Computed values

KW19N30 (space group Amm2) was studied in r2SCAN, where its magnetization M equals 0.00 Bohr magnetons per atom.